First-principles data

- gas-phase silylation WH2Cp2 + SiH4 → WH2(SiH3)Cp + CpH: ωB97M-V//ωB97X-D3(BJ) (remark: not checked against measurements; strong spin-orbit coupling is left out) H(TS) − ΣH(isolated starting reactants) at 298 K for step 2 of 2 on the singlet path 154.9 kJ/mol